{"formula": "amorphous InGaZnO_x (In/Ga/Zn molar ratio 4/1/1)", "case": "O atom (bonded to 3 In; 3.93 Å from the defect) at interstitial H (charge +1; as a hydroxyl; nearest metals In at 2.3 Å, In at 2.6 Å, Zn at 2.6 Å, In at 2.6 Å and In at 2.8 Å)", "xc": "r2SCAN meta-GGA", "remark": "such values missed their lab check; a learned potential made the glass", "quadrupole coupling C_Q of ¹⁷O [MHz]": 5.65, "field-gradient asymmetry η": 0.44}
{"formula": "amorphous form of InGaZnO4", "case": "O atom (bonded to 2 In and 2 Zn; 3.82 Å from the defect) at interstitial H (charge +1; as a hydroxyl; nearest metals Zn at 2.4 Å, Zn at 2.5 Å, Zn at 2.6 Å, In at 2.7 Å and Zn at 2.9 Å)", "xc": "HSE06 on r2SCAN geometries", "remark": "such values missed their lab check; a learned potential made the glass; includes a lasting rearrangement of the glass", "quadrupole coupling C_Q of ¹⁷O [MHz]": 2.03}
{"formula": "amorphous indium zinc oxide with an atomic In:Zn ratio of 1:2", "case": "O atom (bonded to 3 In and 1 Zn; 2.87 Å from the defect) at an O vacancy holding one H (charge +1; as H on metal; the missing O was bonded to 2 In and 2 Zn; nearest metals Zn at 1.9 Å, In at 2.1 Å, In at 2.3 Å, Zn at 2.9 Å and Zn at 3.5 Å)", "xc": "HSE06 on r2SCAN geometries", "remark": "such values missed their lab check; a learned potential made the glass; the sign means little, as η is near 1", "quadrupole coupling C_Q of ¹⁷O [MHz]": 2.42}
{"formula": "amorphous indium gallium oxide with an atomic In:Ga ratio of 1:1", "case": "O atom (bonded to 2 In and 2 Ga; 3.60 Å from the defect) at an O vacancy (charge +2; the missing O was bonded to 1 In and 2 Ga; nearest metals Ga at 1.8 Å, In at 2.3 Å, Ga at 2.7 Å, Ga at 2.8 Å and In at 3.2 Å)", "xc": "r2SCAN meta-GGA", "remark": "such values missed their lab check; a learned potential made the glass; includes a lasting rearrangement of the glass", "quadrupole coupling C_Q of ¹⁷O [MHz]": 2.51, "field-gradient asymmetry η": 0.70}
{"formula": "amorphous InGaZnO_x (In/Ga/Zn molar ratio 4/2/3)", "case": "O atom (bonded to 2 In and 2 Zn at 1.98 to 2.16 Å), no defects, quench #2", "xc": "HSE06 on r2SCAN geometries", "remark": "such values missed their lab check; a learned potential made the glass", "quadrupole coupling C_Q of ¹⁷O [MHz]": 2.77}
{"formula": "amorphous Ga-Zn oxide (Ga:Zn = 1:1)", "case": "O atom (bonded to 3 Zn; 3.20 Å from the defect) at an O vacancy holding one H (charge -1; as H on metal; the missing O was bonded to 2 Ga and 2 Zn; nearest metals Ga at 1.5 Å, Ga at 1.6 Å, Zn at 1.9 Å, Zn at 2.4 Å and Zn at 2.9 Å)", "xc": "LAK on r2SCAN geometries", "remark": "such values missed their lab check; a learned potential made the glass; metals trap two of the electrons, and in HSE06 such forms are almost never as stable as charge +1", "quadrupole coupling C_Q of ¹⁷O [MHz]": 3.81}
{"formula": "amorphous InGaZnO_x (In/Ga/Zn molar ratio 1/1/4)", "case": "O atom (bonded to 1 In, 1 Ga and 2 Zn; 3.00 Å from the defect) at an O vacancy holding two H (charge +2; as one H on metal and a hydroxyl; the missing O was bonded to 1 Ga and 2 Zn; nearest metals Ga at 1.8 Å, Zn at 1.9 Å, Zn at 2.9 Å, Ga at 3.3 Å and Zn at 3.4 Å)", "xc": "LAK on r2SCAN geometries", "remark": "such values missed their lab check; a learned potential made the glass", "quadrupole coupling C_Q of ¹⁷O [MHz]": 3.79}
{"formula": "amorphous InGaZnO_x (In/Ga/Zn molar ratio 1/2/1)", "case": "O atom (bonded to 1 In and 3 Zn; 2.80 Å from the defect) at interstitial H (charge +1; as a hydroxyl; nearest metals Ga at 2.4 Å, Ga at 2.4 Å, Zn at 2.4 Å, Ga at 2.7 Å and Zn at 2.9 Å)", "xc": "HSE06 on r2SCAN geometries", "remark": "such values missed their lab check; a learned potential made the glass", "quadrupole coupling C_Q of ¹⁷O [MHz]": 1.49}
{"formula": "amorphous InGaZnO_x (In/Ga/Zn molar ratio 2/1/2)", "case": "O atom (bonded to 3 In; to 3 In and 1 Zn without the defect; 3.50 Å from the defect) at interstitial H (charge -1; as a hydroxyl; nearest metals Zn at 2.3 Å, Zn at 2.4 Å, In at 2.5 Å, In at 2.7 Å and In at 3.3 Å)", "xc": "LAK on r2SCAN geometries", "remark": "such values missed their lab check; a learned potential made the glass; metals trap two of the electrons, and in HSE06 such forms are almost never as stable as charge +1; includes a lasting rearrangement of the glass", "quadrupole coupling C_Q of ¹⁷O [MHz]": 4.36}
{"formula": "amorphous InGaZnO_x (In/Ga/Zn molar ratio 3/1/2)", "case": "O atom (neighbours Zn at 1.97 Å (which has 3 O), Zn at 2.00 Å (4 O), Zn at 2.09 Å (4 O), In at 2.10 Å (5 O); 2.43 Å from the defect) at an O vacancy (charge 0; the missing O was bonded to 2 In and 2 Zn; nearest metals Zn at 1.7 Å, In at 2.0 Å, Zn at 2.3 Å, In at 2.5 Å and In at 3.2 Å)", "xc": "HSE06 on r2SCAN geometries", "remark": "such values missed their lab check; a learned potential made the glass; it may ionize in a larger cell; the sign means little, as η is near 1", "quadrupole coupling C_Q of ¹⁷O [MHz]": 2.45, "field-gradient asymmetry η": 1}
{"formula": "amorphous InGaZnO_x (In/Ga/Zn molar ratio 10/1/1)", "case": "O atom (bonded to 3 In and 1 Zn; 2.75 Å from the defect) at an O vacancy holding one H (charge +1; as H on metal; the missing O was bonded to 3 In and 1 Zn; nearest metals In at 2.1 Å, In at 2.2 Å, Zn at 2.4 Å, In at 2.8 Å and In at 3.4 Å)", "xc": "r2SCAN meta-GGA", "remark": "such values missed their lab check; a learned potential made the glass", "quadrupole coupling C_Q of ¹⁷O [MHz]": 1.82, "field-gradient asymmetry η": 0.38}
{"formula": "amorphous form of Ga2O3", "case": "O atom (bonded to 3 Ga; 2.55 Å from the defect) at interstitial H (charge -1; as H on metal; nearest metals Ga at 1.5 Å, Ga at 2.9 Å, Ga at 2.9 Å, Ga at 3.0 Å and Ga at 3.3 Å)", "xc": "r2SCAN meta-GGA", "remark": "such values missed their lab check; a learned potential made the glass; usually not the lowest form at this charge", "quadrupole coupling C_Q of ¹⁷O [MHz]": 5.62, "field-gradient asymmetry η": 0.42}
{"formula": "amorphous indium zinc oxide with an atomic In:Zn ratio of 1:1", "case": "O atom (bonded to 3 In and 1 Zn at 2.15 to 2.22 Å), no defects, quench #4", "xc": "HSE06 on r2SCAN geometries", "remark": "such values missed their lab check; a learned potential made the glass", "quadrupole coupling C_Q of ¹⁷O [MHz]": 1.69}
{"formula": "amorphous indium zinc oxide with an atomic In:Zn ratio of 1:3", "case": "O atom (bonded to 1 In and 2 Zn; 2.68 Å from the defect) at an O vacancy holding one H (charge -1; as H on metal; the missing O was bonded to 2 In and 2 Zn; nearest metals Zn at 1.8 Å, In at 2.0 Å, In at 2.3 Å, Zn at 2.4 Å and Zn at 3.3 Å)", "xc": "HSE06 on r2SCAN geometries", "remark": "such values missed their lab check; a learned potential made the glass; it may ionize in a larger cell; metals trap two of the electrons, and in HSE06 such forms are almost never as stable as charge +1", "quadrupole coupling C_Q of ¹⁷O [MHz]": 4.54}
{"formula": "amorphous indium gallium oxide with an atomic In:Ga ratio of 3:1", "case": "O atom (bonded to 4 In; 3.93 Å from the defect) at interstitial H (charge +1; as a hydroxyl; nearest metals In at 2.5 Å, In at 2.6 Å, In at 2.8 Å, In at 2.9 Å and In at 2.9 Å)", "xc": "r2SCAN meta-GGA", "remark": "such values missed their lab check; a learned potential made the glass", "quadrupole coupling C_Q of ¹⁷O [MHz]": 4.22, "field-gradient asymmetry η": 0.51}
{"formula": "amorphous gallium zinc oxide with an atomic Ga:Zn ratio of 1:2", "case": "O atom (bonded to 1 Ga and 3 Zn; to 1 Ga and 2 Zn without the defect; 2.78 Å from the defect) at an O vacancy holding two H (charge 0; as two H on metals; the missing O was bonded to 2 Ga and 1 Zn; nearest metals Ga at 1.8 Å, Zn at 2.0 Å, Zn at 2.5 Å, Zn at 2.6 Å and Zn at 3.5 Å)", "xc": "LAK on r2SCAN geometries", "remark": "such values missed their lab check; a learned potential made the glass; includes a lasting rearrangement of the glass", "quadrupole coupling C_Q of ¹⁷O [MHz]": 2.59}
{"formula": "amorphous InGaZnO_x (In/Ga/Zn molar ratio 3/1/1)", "case": "O atom (bonded to 2 In, 1 Ga and 1 Zn at 1.84 to 2.23 Å), no defects, quench #4", "xc": "r2SCAN with semicore states", "remark": "such values missed their lab check; a learned potential made the glass", "quadrupole coupling C_Q of ¹⁷O [MHz]": 2.63}
{"formula": "amorphous InGaZnO_x (In/Ga/Zn molar ratio 1/3/6)", "case": "O atom (bonded to 1 Ga and 3 Zn; 2.67 Å from the defect) at an O vacancy holding one H (charge -1; as H on metal; the missing O was bonded to 1 Ga and 2 Zn; nearest metals Ga at 1.5 Å, Zn at 1.7 Å, Zn at 1.8 Å, Zn at 2.7 Å and Ga at 3.3 Å)", "xc": "HSE06 on r2SCAN geometries", "remark": "such values missed their lab check; a learned potential made the glass; metals trap two of the electrons, and in HSE06 such forms are almost never as stable as charge +1", "quadrupole coupling C_Q of ¹⁷O [MHz]": 3.63}
{"formula": "amorphous In-Ga-Zn oxide (In:Ga:Zn = 2:2:1)", "case": "O atom (bonded to 2 In, 1 Ga and 1 Zn; 3.88 Å from the defect) at interstitial H (charge +1; as a hydroxyl; nearest metals Ga at 2.3 Å, Ga at 2.5 Å, Ga at 2.6 Å, In at 2.7 Å and In at 3.5 Å)", "xc": "r2SCAN meta-GGA", "remark": "such values missed their lab check; a learned potential made the glass; includes a lasting rearrangement of the glass", "quadrupole coupling C_Q of ¹⁷O [MHz]": -2.81, "field-gradient asymmetry η": 0.49}
{"formula": "amorphous InGaZnO_x (In/Ga/Zn molar ratio 1/4/1)", "case": "O atom (of a hydroxyl; neighbours Ga at 1.96 Å (which has 5 O), In at 2.26 Å (6 O); H at 0.993 Å; 0.99 Å from the defect) at interstitial H (charge -1; as a hydroxyl; nearest metals Ga at 2.6 Å, In at 2.7 Å, In at 2.8 Å, In at 2.9 Å and Zn at 2.9 Å)", "xc": "LAK on r2SCAN geometries", "remark": "such values missed their lab check; a learned potential made the glass; metals trap two of the electrons, and in HSE06 such forms are almost never as stable as charge +1; includes a lasting rearrangement of the glass", "quadrupole coupling C_Q of ¹⁷O [MHz]": -4.74, "field-gradient asymmetry η": 0.25}
{"formula": "amorphous InGaZnO_x (In/Ga/Zn molar ratio 1/1/2)", "case": "O atom (bonded to 2 In and 2 Zn; 2.92 Å from the defect) at an O vacancy holding two H (charge +2; as one H on metal and a hydroxyl; the missing O was bonded to 1 In and 3 Zn; nearest metals Zn at 2.0 Å, Zn at 2.0 Å, In at 2.1 Å, Zn at 2.4 Å and Zn at 3.6 Å)", "xc": "HSE06 on r2SCAN geometries", "remark": "such values missed their lab check; a learned potential made the glass", "quadrupole coupling C_Q of ¹⁷O [MHz]": -3.59}
{"formula": "amorphous InGaZnO_x (In/Ga/Zn molar ratio 3/2/1)", "case": "O atom (bonded to 2 In and 1 Ga at 1.85 to 2.12 Å), no defects, quench #1", "xc": "LAK on r2SCAN geometries", "remark": "such values missed their lab check; a learned potential made the glass", "quadrupole coupling C_Q of ¹⁷O [MHz]": 4.85}
{"formula": "amorphous In-Ga-Zn oxide (In:Ga:Zn = 1:3:2)", "case": "O atom (bonded to 1 Ga and 2 Zn at 1.86 to 1.91 Å), defect-free, quenched sample 4", "xc": "LAK on r2SCAN geometries", "remark": "such values missed their lab check; a learned potential made the glass", "quadrupole coupling C_Q of ¹⁷O [MHz]": 4.01}
{"formula": "amorphous gallium zinc oxide with an atomic Ga:Zn ratio of 5:1", "case": "O atom (bonded to 3 Ga; 2.98 Å from the defect) at an O vacancy holding two H (charge +2; as one H on metal and a hydroxyl; the missing O was bonded to 2 Ga and 2 Zn; nearest metals Ga at 1.8 Å, Zn at 2.2 Å, Ga at 2.3 Å, Zn at 2.5 Å and Ga at 3.2 Å)", "xc": "HSE06 on r2SCAN geometries", "remark": "such values missed their lab check; a learned potential made the glass; the sign means little, as η is near 1", "quadrupole coupling C_Q of ¹⁷O [MHz]": 5.52}
{"formula": "amorphous In-Ga-Zn oxide (In:Ga:Zn = 2:1:1)", "case": "O atom (bonded to 2 In and 1 Zn; 3.57 Å from the defect) at interstitial H (charge -1; as H on metal; nearest metals Zn at 1.6 Å, In at 2.1 Å, Ga at 2.7 Å, Zn at 2.8 Å and In at 3.2 Å)", "xc": "r2SCAN meta-GGA", "remark": "such values missed their lab check; a learned potential made the glass; usually not the lowest form at this charge", "quadrupole coupling C_Q of ¹⁷O [MHz]": 2.57, "field-gradient asymmetry η": 0.22}
{"formula": "amorphous indium zinc oxide with an atomic In:Zn ratio of 1:5", "case": "O atom (bonded to 1 In and 2 Zn at 1.93 to 2.08 Å), no defects, quench #1", "xc": "LAK on r2SCAN geometries", "remark": "such values missed their lab check; a learned potential made the glass; the sign means little, as η is near 1", "quadrupole coupling C_Q of ¹⁷O [MHz]": -4.44}
{"formula": "amorphous indium gallium oxide with an atomic In:Ga ratio of 1:5", "case": "O atom (bonded to 3 Ga at 1.83 to 1.97 Å), no defects, quench #1", "xc": "r2SCAN with semicore states", "remark": "such values missed their lab check; a learned potential made the glass", "quadrupole coupling C_Q of ¹⁷O [MHz]": 5.52}